First-principles data

Ir(111)/w-AlN(0001)/Ir(111) capacitor in short circuit, 8 cation layers thick, fcc Ir strained to match the film, abrupt interfaces, single domain
functional: PBEsol with a finer k-mesh on r2SCAN+rVV10 geometries
remark: the same calculation in r2SCAN+rVV10 missed its lab check; includes any change in the interface's bonding
change in the electron barrier on polarization switching (pointing away from the electrode minus toward it): -0.21 eV

(0001)-oriented wurtzite Al$_{0.67}$Sc$_{0.33}$N between short-circuited titanium-terminated TiN(111) electrodes, 8 cation planes thick, ordered alloy with zigzag chains of the rarer cation, at -1% biaxial strain, rock-salt TiN strained to fit the film, abrupt single-domain model
functional: TASK on r2SCAN+rVV10 geometries
remark: the same calculation in r2SCAN+rVV10 missed its lab check; the electrode is strained by up to 6.5%; includes any change in the interface's bonding
change in the electron barrier on polarization switching (pointing away from the electrode minus toward it): -1.20 eV

wurtzite AlN(0001) sandwiched between short-circuited Ru(0001) electrodes, 12 cation planes thick, hcp Ru strained to fit the film, abrupt single-domain model
functional: RPBE on r2SCAN+rVV10 geometries
remark: the same calculation in r2SCAN+rVV10 missed its lab check; sensitive to the k-mesh; includes any change in the interface's bonding
change in the electron barrier on polarization switching (pointing away from the electrode minus toward it): -0.19 eV

a shorted capacitor of tetragonal (P4mm) PbTiO3 (001) between V(001) electrodes, 16 cation planes thick, ending in TiO2 below and PbO above, bcc V strained to fit the film, abrupt single-domain model, at the top electrode
functional: RPBE on r2SCAN+rVV10 geometries
remark: the same calculation in r2SCAN+rVV10 missed its lab check; the electrode is strained by up to 7.9%; carriers spilled into the film in r2SCAN+rVV10, so barriers and fields reflect a pinned band edge, not the interface; sensitive to the k-mesh; includes any change in the interface's bonding
change in the electron barrier on polarization switching (pointing away from the electrode minus toward it): -0.03 eV

shorted metal-ferroelectric-metal structure of Pca2_1 Hf$_{0.5}$Zr$_{0.5}$O$_{2}$(001) with Ti-terminated TiN(111) as top and bottom electrodes, 8 cation planes thick, ordered alloy, at -2% biaxial strain, rock-salt TiN strained to fit the film, abrupt single-domain model, polarization counted from cubic fluorite
functional: spin-polarized r2SCAN+rVV10 on geometries relaxed without spin
remark: the same calculation in r2SCAN+rVV10 missed its lab check; includes any change in the interface's bonding
change in the electron barrier on polarization switching (pointing away from the electrode minus toward it): 0.40 eV

tetragonal BaTiO$_{3}$(001) thin film (space group P4mm) with platinum (001) top and bottom electrodes shorted together, 17 cation planes thick, ending in TiO2, fcc Pt strained to fit the film, abrupt single-domain model
functional: RPBE on r2SCAN+rVV10 geometries
remark: the same calculation in r2SCAN+rVV10 missed its lab check; carriers spilled into the film in r2SCAN+rVV10, so barriers and fields reflect a pinned band edge, not the interface; includes any change in the interface's bonding
change in the electron barrier on polarization switching (pointing away from the electrode minus toward it): 0.54 eV

a shorted capacitor of tetragonal (P4mm) PbTiO3 (001) between Pt(001) electrodes, 17 cation planes thick, ending in TiO2, fcc Pt strained to fit the film, abrupt single-domain model, with Nb in place of all the outermost cations at its top interface, at the bottom electrode
functional: r2SCAN+rVV10
remark: this method missed its lab check; includes any change in the interface's bonding
change in the electron barrier on polarization switching (pointing away from the electrode minus toward it): 0.34 eV
change in the electron barrier on polarization switching (pointing away from the electrode minus toward it, scaled to a thick film): 0.34 eV
effective screening length: 0.016 Å

(001)-oriented polar orthorhombic Hf$_{0.5}$Zr$_{0.5}$O$_{2}$ (space group Pca2_1) between short-circuited (110)-oriented molybdenum electrodes, 8-cation-layer monodomain film, cation-ordered, biaxially strained by +1%, sharp interfaces, bcc Mo electrodes strained to the film lattice, P referenced to cubic fluorite
functional: r2SCAN+rVV10
remark: this method missed its lab check; includes any change in the interface's bonding
change in the electron barrier on polarization switching (pointing away from the electrode minus toward it): 0.39 eV
change in the electron barrier on polarization switching (pointing away from the electrode minus toward it, scaled to a thick film): 0.41 eV
effective screening length: 0.036 Å